Simulation summary

Ge(110)/InGaAs2(112) [zincblende (110)], fit 3 by HSE06 (remark: not checked against measurements) → E_v(film) - E_v(substrate) 0.38 eV, E_c(film) - E_c(substrate) 0.51 eV
Si(110)/MgF2(110) by r2SCAN+rVV10 with HSE06 band edges → E_v(film) - E_v(substrate) 6.45 eV, E_c(film) - E_c(substrate) -2.07 eV
SrF2(111)/Ge2As2Te5(0001) by r2SCAN+rVV10 with HSE06 band edges → E_v(film) - E_v(substrate) -4.57 eV, E_c(film) - E_c(substrate) 4.05 eV
Aea2 Si2CN4(100) on P213 RuSi(100) by r2SCAN+rVV10 with HSE06 band edges → E_v(film) - E_v(substrate) -2.27 eV, E_c(film) - E_c(substrate) 2.80 eV